Compound & Symmetry & Method & Result \\
\hline
CaCe₂K₃O₆ & No. 12 & r2SCAN+U & average QTAIM atomic volume of K 19.2 Å^3; average QTAIM atomic volume of Ca 12.3 Å^3; average QTAIM atomic volume of Ce 17.1 Å^3; average QTAIM atomic volume of O 16.6 Å^3 \\
Fe₃Rh₃V₂ & No. 47 & DFT-r2SCAN & average QTAIM atomic volume of V 9.8 Å^3; average QTAIM atomic volume of Fe 11.7 Å^3; average QTAIM atomic volume of Rh 16.7 Å^3 \\
Mg5Sn4Bi & P4/mmm & DFT-r2SCAN & average QTAIM atomic volume of Mg 8.2 Å^3; average QTAIM atomic volume of Sn 39.8 Å^3; average QTAIM atomic volume of Bi 41.0 Å^3 \\
GaLa₂Zn₂ & No. 65 & DFT-r2SCAN & average QTAIM atomic volume of La 24.2 Å^3; average QTAIM atomic volume of Zn 21.6 Å^3; average QTAIM atomic volume of Ga 28.3 Å^3 \\